Compound  Space group  Theory  Remark  Energy of mixing from Fe5Al6 and Cr5Al6 in the Immm structure [meV/atom]
Cr4FeAl6  Immm, orthorhombic  r²SCAN  not the ground state; doubtful: it includes the strain energy of another functional's geometry  -5.467